[RPBE//r2SCAN+rVV10] amorphous form of ZrF4, reaction Zr* + 4 F* + 4 SiI4(g) → Zr vacancy + ZrI4(g) + 4 SiFI3(g) at a top Zr atom (originally bonded to 6 F), surface area of 1.39 nm² per cell (remark: r2SCAN+rVV10 missed its lab check on which materials etch; one site of one small amorphous model): overall reaction energy per removed atom = 0.80 eV
[HSE06-D3(BJ)//r2SCAN+rVV10] crystalline ScF3 [Pm-3m], etch reaction ScF3(s) + 3 C2H6(g) → Sc(C2H5)3(g) + 3 HF(g) (remark: only r2SCAN+rVV10 has a lab check's verdict): overall reaction energy per removed atom = 11.46 eV
[ωB97M-V//r2SCAN+rVV10] CaF2 (111), reaction Ca* + 2 F* + PMe3(g) → Ca vacancy + CaF2(PMe3)(g) at a top Ca atom (originally bonded to 7 F), surface area of 1.52 nm² per cell (remark: not checked against measurements): overall reaction energy per removed atom = 5.81 eV
[ωB97M-V//r2SCAN+rVV10] crystalline LaCl3 [P63/m], etch reaction LaCl3(s) + 2 NH3(g) → LaCl(NH2)2(g) + 2 HCl(g) (remark: only r2SCAN+rVV10 has a lab check's verdict): overall reaction energy per removed atom = 6.64 eV
[rev-vdW-DF2//r2SCAN+rVV10] fivefold site on the (01-12) surface of FeF3, reaction Fe* + 3 F* + 2 CH4(g) → Fe vacancy + FeF(CH3)2(g) + 2 HF(g) at a top Fe atom (originally bonded to 5 F), surface area of 1.33 nm² per cell (remark: r2SCAN+rVV10 missed its lab check on which materials etch): overall reaction energy per removed atom = 6.06 eV
[rev-vdW-DF2//r2SCAN+rVV10] α-AlF3(01-12) at its sixfold site, reaction Al* + 3 F* + 3 C2H6(g) → Al vacancy + Al(C2H5)3(g) + 3 HF(g) at a top Al atom (originally bonded to 6 F), 1.92 nm² cell (remark: r2SCAN+rVV10 missed its lab check on which materials etch): overall reaction energy per removed atom = 10.80 eV
[r2SCAN+rVV10] crystalline SnF4 [I4/mmm], etch reaction SnF4(s) + Hacnac(g) → SnF3(acnac)(g) + HF(g) (acnac = 4-iminopent-2-en-2-olate): overall reaction energy per removed atom = 1.42 eV
[rev-vdW-DF2//r2SCAN+rVV10] crystalline InF3 [R-3c], etch reaction InF3(s) + 2 CF3COOH(g) → InF(CF3COO)2(g) + 2 HF(g) (remark: only r2SCAN+rVV10 has a lab check's verdict): overall reaction energy per removed atom = 2.11 eV
[r2SCAN+rVV10] crystalline CdF2 [Fm-3m], etch reaction CdF2(s) + CO(g) → CdF2(CO)(g): overall reaction energy per removed atom = 3.07 eV
[HSE06-D3(BJ)//r2SCAN+rVV10] LiF (100), reaction Li* + F* + 2 NMe3(g) → Li vacancy + LiF(NMe3)2(g) at a top Li atom (originally bonded to 5 F), surface area of 1.18 nm² per cell (remark: not checked against measurements): overall reaction energy per removed atom = 2.55 eV
[r2SCAN+rVV10] fluorinated bixbyite Y2O3(111), with 3.1 F per nm², reaction Y* + 3 F* + Ga(NMe2)3(g) → Y vacancy + YF2(NMe2)(g) + GaF(NMe2)2(g) at a top Y atom (originally bonded to 3 O and 3 F), 1.94 nm² cell (remark: this method missed its lab check on which materials etch): overall reaction energy per removed atom = 9.39 eV
[RPBE//r2SCAN+rVV10] β-ZrF4(-111), reaction Zr* + 4 F* + 3 Zn(C2H5)2(g) → Zr vacancy + ZrF(C2H5)3(g) + 3 ZnF(C2H5)(g) at a top Zr atom (originally bonded to 6 F), 1.80 nm² cell (remark: r2SCAN+rVV10 missed its lab check on which materials etch): overall reaction energy per removed atom = 4.35 eV